First-principles data

| crystal | symmetry | measured | theory | result |
|---|---|---|---|---|
| NaRhS2 | R-3m | - | r2SCAN+rVV10 | calculated density 4.55 g/cc; signed distance to the hull of all other phases (positive above) 9 meV atom⁻¹; cohesion energy 4.20 eV per atom |
| AuLiCl2 | P2/c | - | r²SCAN | calculated density 5.40 g/cc; signed distance to the hull of all other phases (positive above) 28 meV atom⁻¹; cohesion energy 3.07 eV per atom |
| Ru2V2LaGe | Cmcm | - | r2SCAN+rVV10 | calculated density 8.06 g/cc; signed distance to the hull of all other phases (positive above) -67 meV atom⁻¹; cohesion energy 5.88 eV per atom; N(E_F) 0.22 per eV per atom |
| Fe2O3 | P-1 | Fe2O3 (R-3c): density = 5.3 g/cm³ (native mineral), cohesive energy = 5.04 eV per atom (heats of formation) | r²SCAN | calculated density 4.91 g/cc; signed distance to the hull of all other phases (positive above) 72 meV atom⁻¹; cohesion energy 5.19 eV per atom |
| Ag2NaSbS3 | Cc | - | r2SCAN+rVV10 | calculated density 4.83 g/cc; signed distance to the hull of all other phases (positive above) 44 meV atom⁻¹; cohesion energy 3.25 eV per atom |
| Cd3Tl2PoTe3 | P-3m1 | - | r2SCAN+rVV10 | calculated density 7.13 g/cc; signed distance to the hull of all other phases (positive above) 53 meV atom⁻¹; cohesion energy 2.44 eV per atom |
| Fe3Ba2NaO7 | R3 | - | r²SCAN | calculated density 4.56 g/cc; cohesion energy 5.07 eV per atom |
| Fe2Sr2BaN4 | Immm | - | r²SCAN | calculated density 4.73 g/cc; cohesion energy 4.45 eV per atom |
| WS2 | R3m | WS2 (C7, P63/mmc): density = 7.5 g/cm³; WS2 (P63/mmc): cohesive energy = 5.71 eV per atom (heats of formation) | GGA-PBE | calculated density 6.25 g/cc; signed distance to the hull of all other phases (positive above) -833 meV atom⁻¹; cohesion energy 5.67 eV per atom |
| Y2GeCl2 | R-3m | - | r2SCAN+rVV10 | calculated density 4.06 g/cc; signed distance to the hull of all other phases (positive above) -39 meV atom⁻¹; cohesion energy 5.03 eV per atom |
| MoCl3·H2O | P-1 | - | GGA-PBE | calculated density 2.58 g/cc; signed distance to the hull of all other phases (positive above) 11 meV atom⁻¹; cohesion energy 3.60 eV per atom |
| AuCu4YS4 | C2/c | - | GGA-PBE | calculated density 5.94 g/cc; signed distance to the hull of all other phases (positive above) 39 meV atom⁻¹; cohesion energy 3.97 eV per atom |
| AuNi4Sc | F-43m | - | r²SCAN | calculated density 10.23 g/cc; signed distance to the hull of all other phases (positive above) -23 meV atom⁻¹; cohesion energy 4.72 eV per atom; N(E_F) 0.85 per eV per atom |
| ScRbO2 | R-3m | - | r2SCAN+rVV10 | calculated density 4.66 g/cc; signed distance to the hull of all other phases (positive above) -44 meV atom⁻¹; cohesion energy 5.69 eV per atom |
| Pt3IrGd2 | R-3m | - | r²SCAN | calculated density 16.23 g/cc; cohesion energy 6.41 eV per atom; N(E_F) 0.85 per eV per atom |
| Ta2TiC2 | R-3m | - | r2SCAN+rVV10 | calculated density 11.72 g/cc; cohesion energy 8.28 eV per atom; N(E_F) 0.188 per eV per atom |
| Al5Tc2 | C2/m | - | BEEF-vdW | calculated density 5.40 g/cc; N(E_F) 0.22 per eV per atom |
| Au2LaSi2 | I4/mmm | - | r²SCAN | calculated density 9.98 g/cc; signed distance to the hull of all other phases (positive above) -33 meV atom⁻¹; cohesion energy 4.72 eV per atom; N(E_F) 0.26 per eV per atom |
| PdCoK2F6 | P21/m | - | GGA-PBE | calculated density 3.96 g/cc; signed distance to the hull of all other phases (positive above) 58 meV atom⁻¹; cohesion energy 3.77 eV per atom |
| Al2Si3O10H2 | P1 | - | r2SCAN+D4 | calculated density 2.72 g/cc; signed distance to the hull of all other phases (positive above) 53 meV atom⁻¹ |
| Cs3FeO5P | Ama2 | - | r2SCAN+U | calculated density 4.31 g/cc; signed distance to the hull of all other phases (positive above) 158 meV atom⁻¹ |
| Cr2VGeB4 | Pmmm | - | r²SCAN | calculated density 6.42 g/cc; signed distance to the hull of all other phases (positive above) 157 meV atom⁻¹; cohesion energy 5.38 eV per atom; N(E_F) 0.33 per eV per atom |
| TiCeO4 | I41/amd | - | GGA-PBE | calculated density 4.87 g/cc; signed distance to the hull of all other phases (positive above) 50 meV atom⁻¹; cohesion energy 6.88 eV per atom |
| AlCs3H4I2 | C2 | - | r²SCAN | calculated density 3.52 g/cc; signed distance to the hull of all other phases (positive above) 25 meV atom⁻¹; cohesion energy 2.61 eV per atom |
| AsF3 | Pna21 | - | r2SCAN+D4 | calculated density 3.53 g/cc; signed distance to the hull of all other phases (positive above) -103 meV atom⁻¹ |
| TlTaCl6 | R-3 | - | GGA-PBE | calculated density 3.66 g/cc; signed distance to the hull of all other phases (positive above) 14 meV atom⁻¹; cohesion energy 3.68 eV per atom |
| Co7Nb | Fm-3m | - | r²SCAN | calculated density 9.10 g/cc; signed distance to the hull of all other phases (positive above) 124 meV atom⁻¹; cohesion energy 4.85 eV per atom; N(E_F) 0.73 per eV per atom |
| Mn2YAsN | Cmcm | - | r²SCAN | calculated density 6.35 g/cc; signed distance to the hull of all other phases (positive above) 41 meV atom⁻¹; cohesion energy 4.63 eV per atom; N(E_F) 0.40 per eV per atom |
| FeMn2LiO4 | Pmn21 | - | r²SCAN | calculated density 4.14 g/cc; signed distance to the hull of all other phases (positive above) 10 meV atom⁻¹; cohesion energy 4.94 eV per atom |
| Ti2FeH2 | I4/mmm | - | GGA-PBE | calculated density 5.37 g/cc; signed distance to the hull of all other phases (positive above) 52 meV atom⁻¹; cohesion energy 4.42 eV per atom; N(E_F) 0.24 per eV per atom |
| gudmundite (FeSbS) | - | density = 6.978 g/cm³ (gudmundite, 298 K, X-ray diffraction) | GGA-PBE | calculated density 6.95 g/cc; signed distance to the hull of all other phases (positive above) -19 meV atom⁻¹; cohesion energy 3.92 eV per atom |
| CrK3S4 | Fmm2 | - | r2SCAN+rVV10 | calculated density 2.30 g/cc; signed distance to the hull of all other phases (positive above) 87 meV atom⁻¹; cohesion energy 3.47 eV per atom; N(E_F) 0.58 per eV per atom |